DFT results

| Compound | Symmetry | Case | Functional | Calculated band gap [eV] | experimental value |
|---|---|---|---|---|---|
| rhombohedral SrNiCu₂ | R3̄m, #166 | - | HSE12s+SOC | 0.00 | - |
| rhombohedral H₃SBr | R3m, #160 | uniaxial [11̄00] strain of -3% | optB88-vdW | 4.86 | - |
| Sc2Hf2O7 | C2/m | - | DD-r2SCANH | 7.27 | - |
| monoclinic GaAl₂BP₄ | Pm, #6 | - | HSE06 | 1.63 | - |
| rhombohedral SnGeSTe | R3m, #160 | ε_biax = +0.8% in the (0001) plane | AM05 | 0.18 | - |
| tetragonal AgCuCdSiTe₄ | I4̄, #82 | ε_biax = +1% in the (110) plane | PBEsol | 0.19 | - |
| Al2S3 | I41md | - | DD-r2SCANH | 5.25 | Al2S3 (wurtzite): band gap 4.1 eV (298 K) |
| orthorhombic BaSrAg₄Ge₂Si₂ | Amm2, #38 | ε_biax = +4.5% in the (001) plane | mBEEF | 0.00 | - |
| monoclinic hafnium molybdate | C2/c, #15 | ε_biax = -1% in the (001) plane | WC | 2.90 | - |
| monoclinic BaSrMgP₂ | Cm, #8 | - | HSE06 | 1.76 | - |
| trigonal Mo₂Si | P3̄m1, #164 | - | HSE03 | 0.00 | - |
| orthorhombic SrSnO₂ | Pmmn, #59 | - | HSE06 | 1.81 | - |
| chalcopyrite zinc tin diphosphide | I4̄2d, #122 | - | vdW-DF3-opt1 | 0.69 | band gap 1.66 eV (298 K, direct) |
| scheelite zirconium orthogermanate | - | +1.6% equibiaxial strain in (100), other strain components zero | HLE17 | 4.13 | - |
| monoclinic Ag₅Sn | C2, #5 | ε_biax = -1% in the (100) plane | HSE06 | 0.00 | - |
| trigonal InSnTe₃ | P3̄1m, #162 | - | optPBE-vdW | 0.00 | - |
| MgRhCuGa | F-43m | - | HSE06 | 0.00 | - |
| rhombohedral Zr₂Mo₃Ir | R3̄m, #166 | - | r2SCAN | 0.00 | - |
| hexagonal vanadium(IV) sulfide (VS₂) | P6₃mc, #186 | - | r2SCAN+D3(BJ) | 0.00 | - |
| Ba2CaSeO6 | Fm-3m | - | GW (G0W0@r2SCAN) | 5.07 | - |
| tetragonal cadmium diarsenide (CdAs₂) | I4₁22, #98 | uniaxial [001] strain of -0.8% | r2SCAN50 | 3.23 | unstrained CdAs2 (I4122): band gap 1.0 eV (approximate value, crystalline) |
| SrZrO3 | R-3 | - | HSE06 | 6.38 | - |
| orthorhombic germanium(II) oxide (GeO) | Imm2, #44 | - | HSE06 | 3.19 | - |
| orthorhombic NbV₂CN₂ | Amm2, #38 | in the unit cell of NbMo₂CN₂ | HISS+SOC | 0.00 | - |